Calculations on Hf0.5Zr0.5O2 with the monoclinic P21/c structure and dual cation substitution by Mg (6.25%) and Ta (12.5%) (cell and ions relaxed to zero stress, single Hf13Zr13Ta4Mg2O64 SQS cell) with r²SCAN+rVV10 yield a monoclinic angle of 99.2 deg and a volume/cation of 34.11 Å^3.
Calculations on monoclinic ZrO2 of space group P21/c doped with Y at a 3.12% cation-site fraction and Cl at a 1.56% anion-site fraction (cell and ions relaxed to zero stress, single Zr31YO63Cl SQS cell) with r²SCAN+rVV10 yield a monoclinic angle of 99.0 deg and a volume/cation of 35.30 Å^3.
With r²SCAN+rVV10, we obtain for Hf0.25Zr0.75O2 with the monoclinic P21/c structure, Ga acceptors on 12.5% of the cation sublattice, O-site vacancies (3.12%) providing charge compensation (cell and ions relaxed to zero stress, single Zr21Hf7Ga4O62 SQS cell) a monoclinic angle of 99.1 deg and a volume/cation of 34.46 Å^3.